Calculated properties

Compound	Symmetry	Case	Functional	Result	measured
TiMo	R-3m	at 6 GPa	DFT-PBEsol	lattice constant a 2.965 Å; lattice constant c 11.97 Å; density 7.860 g/cm³; mean distance to the nearest neighbour 2.629 Å; mean distance from the Ti site to its 12 nearest neighbours 2.797 Å	-
InAl₂	I4/mmm	-	DFT-PBEsol	lattice constant a 3.042 Å; lattice constant c 12.57 Å; density 4.818 g/cm³; mean distance to the nearest neighbour 2.887 Å; shortest distance from In to its first shell of neighbours 3.042 Å; longest distance from In to its first shell of neighbours 3.105 Å	-
B3N2P	P-6m2	-	rev-vdW-DF2	lattice constant a 2.595 Å; lattice constant c 19.96 Å; density 2.608 g/cm³; mean distance to the nearest neighbour 1.643 Å	-
HfVSe4	C2/m	-	PBE+D3(BJ)	lattice constant a 13.42 Å; lattice constant b 3.538 Å; lattice constant c 6.147 Å; density 6.962 g/cm³; mean distance to the nearest neighbour 2.554 Å; β of the conventional cell 117.0 °	-
ZrNbW2N4	Pmm2	-1% biaxial strain in the (001) plane	DFT-r2SCAN	lattice constant a 2.923 Å; lattice constant b 5.602 Å; lattice constant c 5.149 Å; density 11.97 g/cm³; mean distance to the nearest neighbour 2.170 Å; shortest distance from N to its first shell of neighbours 2.131 Å	-
Ga3AsSb2	I-4m2	+4.5% biaxial strain in the (001) plane	DFT (LDA)	lattice constant a 4.376 Å; lattice constant c 16.86 Å; density 5.426 g/cm³; mean distance to the nearest neighbour 2.585 Å; shortest distance from As to its first shell of neighbours 2.535 Å; longest distance from As to its first shell of neighbours 2.535 Å	-
NbMoO₅	Amm2	-0.75% (001) biaxial strain	DFT-PBEsol	lattice constant a 3.767 Å; lattice constant b 3.804 Å; lattice constant c 12.99 Å; density 4.797 g/cm³; mean distance to the nearest neighbour 1.885 Å; shortest distance from Nb to its first shell of neighbours 1.804 Å	-
PbSiGe₂	R3m	+0.8% strain applied along the [0001] axis	DFT-PBE	lattice constant a 4.220 Å; lattice constant c 21.29 Å; density 5.775 g/cm³; mean distance to the nearest neighbour 2.522 Å; shortest distance from Ge to its first shell of neighbours 2.425 Å; longest distance from Ge to its first shell of neighbours 2.794 Å	-
SnSb₂Te₄	R3̄m	-	rev-vdW-DF2	lattice constant a 4.366 Å; lattice constant c 41.51 Å; density 6.343 g/cm³; mean distance to the nearest neighbour 3.084 Å	a = 4.298, c = 41.57 Å (trigonal), density = 6.493 g/cm³ (trigonal, calculated from lattice parameters)
ScBaPI₂	P6̄m2	P = 6 GPa	rVV10	lattice constant a 4.211 Å; lattice constant c 11.21 Å; density 4.508 g/cm³; mean distance to the nearest neighbour 2.960 Å; mean distance from the Sc site to its 3 nearest neighbours 2.431 Å	-
GeSb₂SeTe₃	-	two-dimensional (2D) nanosheet	DFT-PBE	lattice constant a 4.194 Å; mean distance to the nearest neighbour 2.931 Å; height between the outermost atoms 11.04 Å	-
Ge3Si3N8	Pm	-1% uniaxial strain along [001]	DFT-PBEsol	lattice constant a 7.827 Å; lattice constant b 2.999 Å; lattice constant c 7.769 Å; density 4.331 g/cm³; mean distance to the nearest neighbour 1.767 Å; shortest distance from N to its first shell of neighbours 1.733 Å	-
SnGeSSe	Pm	+3% (001) biaxial strain	r2SCAN+rVV10	lattice constant a 4.651 Å; lattice constant b 3.991 Å; lattice constant c 10.92 Å; density 4.952 g/cm³; mean distance to the nearest neighbour 2.556 Å; shortest distance from S to its first shell of neighbours 2.428 Å	-
Co₄HfZrSi₄	Cmmm	-	DFT-PBE	lattice constant a 5.282 Å; lattice constant b 9.636 Å; lattice constant c 5.282 Å; density 7.631 g/cm³; mean distance to the nearest neighbour 2.370 Å; shortest distance from Zr to its first shell of neighbours 2.888 Å	-
MnFeCo₃Ni₃	P4̄m2	-1% (001) biaxial strain	DFT-r2SCAN	lattice constant a 3.471 Å; lattice constant c 7.379 Å; density 8.659 g/cm³; mean distance to the nearest neighbour 2.455 Å; shortest distance from Co to its first shell of neighbours 2.455 Å; longest distance from Co to its first shell of neighbours 2.557 Å	-
Pt₂Ni₂GeSi₃	Pm	-	DFT-PBE	lattice constant a 5.451 Å; lattice constant b 3.502 Å; lattice constant c 5.942 Å; density 9.725 g/cm³; mean distance to the nearest neighbour 2.350 Å; β of the conventional cell 90.37 °	-